First-principles data

gaseous SiCl3(OiPr)⁻, doublet, anion of: trichloro(isopropoxy)silane by ωB97X-D3(BJ) → shortest central atom–ligand distance d(Si–Cl) 2.136 Å, maximum centre-to-ligand Si–Cl distance 2.299 Å, interatomic distance d(Si-O) 1.657 Å, minimum Cl-Si-Cl angle 97 deg, widest Cl–Si–Cl angle 157 deg, θ_min(Cl–Si–O) 95 deg
gaseous SiCl2(OSiH3), name: dichloro(siloxo)silicon by ωB97X-D3(BJ) → shortest central atom–ligand distance d(Si–Cl) 2.046 Å, maximum centre-to-ligand Si–Cl distance 2.057 Å, Si–O distance (center to ligand) 1.618 Å, Cl-Si-Cl angle (at the central atom) 109 degrees, Cl-Si-O angle (at the central atom) 109 degrees
gaseous SiCl3(OAc)⁺, doublet, cation of: (acetato)trichlorosilane by ωB97X-D3(BJ) → shortest central atom–ligand distance d(Si–Cl) 1.975 Å, maximum centre-to-ligand Si–Cl distance 2.044 Å, shortest central atom–ligand distance d(Si–O) 1.716 Å, maximum centre-to-ligand Si–O distance 3.018 Å, minimum Cl-Si-Cl angle 112 deg, widest Cl–Si–Cl angle 116 deg
gaseous SiCl3(OtBu)⁺, doublet, cation of: (tert-butoxy)trichlorosilane by ωB97X-D3(BJ) → shortest central atom–ligand distance d(Si–Cl) 1.985 Å, maximum centre-to-ligand Si–Cl distance 2.006 Å, interatomic distance d(Si-O) 1.704 Å, minimum Cl-Si-Cl angle 112 deg, widest Cl–Si–Cl angle 113 deg, θ_min(Cl–Si–O) 104 deg
gaseous SiCl3(Me-amd)⁺, doublet, cation of: trichloro(N,N'-dimethylacetamidinato)silane by ωB97X-D3(BJ) → shortest central atom–ligand distance d(Si–Cl) 2.022 Å, maximum centre-to-ligand Si–Cl distance 2.043 Å, shortest central atom–ligand distance d(Si–N) 1.892 Å, maximum centre-to-ligand Si–N distance 2.146 Å, minimum Cl-Si-Cl angle 103 deg, widest Cl–Si–Cl angle 119 deg
gaseous SiCl2(AsH3)⁻, doublet, in loosely held pieces, anion of: (arsine)dichlorosilicon by ωB97X-D3(BJ) → shortest Si–Cl distance 2.199 Å, interatomic distance d(Si-As) 3.257 Å
gaseous SiCl3(NH2)⁺, doublet, cation of: aminotrichlorosilane by ωB97X-D3(BJ) → shortest central atom–ligand distance d(Si–Cl) 1.978 Å, maximum centre-to-ligand Si–Cl distance 1.992 Å, interatomic distance d(Si-N) 1.843 Å, minimum Cl-Si-Cl angle 115 deg, widest Cl–Si–Cl angle 116 deg, θ_min(Cl–Si–N) 97 deg
gaseous SiCl3OCH(CH2N(CH3)2)(CH3) by PBE0-D3(BJ) → shortest Si-Cl distance 2.030 Å, maximum silicon–chlorine bond distance 2.04 Å